First-principles data

amorphous InGaZnO₄, O atom (bonded to 2 In, 1 Ga and 1 Zn; 2.94 Å from the defect) at an O vacancy holding one H (charge +1; as H on metal; the missing O was bonded to 1 In, 1 Ga and 1 Zn; nearest metals Zn at 1.9 Å, Ga at 2.0 Å, In at 2.2 Å, Ga at 2.6 Å and Ga at 2.9 Å) by HSE06 on r²SCAN geometries (remark: such values missed their lab check; a learned potential made the glass; the sign means little, as η is near 1) => electric quadrupole coupling constant C_Q of the O-17 nucleus 1.39 MHz